First-principles data

When the (11-20) rubidium nickel tribromide surface [No. 194] (14.5 Å film) is calculated with hybrid DFT (HSE06) (remark: not the ground state), the theoretical electronic band gap is 3.18 eV.
We ran SevenNet-l3i5 (machine-learned potential) on Ti4Co5Ag [P4/mmm] and found that its lowest zone-center optical phonon frequency (negative if imaginary) is 50.20 cm-1.
When neutral antisite Cu on the In sublattice in CaCuIn [No. 157] (27-atom cell) is calculated with DFT-PBEsol, the near-Fermi-level density of states (DOS, window half-width ≈ 0.4 eV) is 0.554 states/eV per atom.
We ran DFT (r2SCAN) on the (110) Au3Hf2Pd surface [No. 99] (4.9 Å film) and found that its near-Fermi-level density of states (DOS, window half-width ≈ 0.2 eV) is 0.658 states/eV per atom.
When the (11-20) AgGaZn surface [No. 156] (4.4 Å film) is calculated with r2SCAN+D3(BJ)-ATM, the near-Fermi-level density of states (DOS, window half-width ≈ 0.2 eV) is 0.297 states/eV per atom.
When the (001) Rb2SnSrTe4 surface [No. 121] (19.9 Å film) is calculated with PBEsol+D3(BJ), the ionization potential is 5.02 eV.
We ran DFT (r2SCAN) on AsBiCdO5 [No. 2] (remark: doubtful) and found that its directionally averaged hole effective mass (harmonic mean) is 2.580 m₀.
We ran hybrid DFT (HSE06) on a neutral Ba monovacancy in BaRuY3 [No. 194] (30-atom cell, from the pure elements) (remark: doubtful: it includes the strain energy of another functional's geometry) and found that its E_form is 1.44 eV.
When the (110) Ca5Pd4Rh surface [No. 123] (5.0 Å film) is calculated with DFT (r2SCAN), the work function Φ is 2.73 eV.
When B replacing Zn (site 1 of 4) in Cd2SeTe5Zn4 [No. 1] (1 in 8) is calculated with hybrid DFT (HSE06), the theoretical max. energy gap near EF is 1.119 eV and the theoretical energy of the lowest unoccupied state relative to the highest occupied state is 0.000 eV.
We ran r2SCAN+D3(BJ)-ATM on the (100) AlGaPd surface [No. 107] (5.0 Å film) and found that its near-Fermi-level density of states (DOS, window half-width ≈ 0.2 eV) is 0.353 states/eV per atom.
We ran DFT-PBEsol on a slab model of the (100) surface of CeCoGe3 (about 11 Å thick, with Y for the outermost Ce) and found that its work function Φ is 4.22 eV.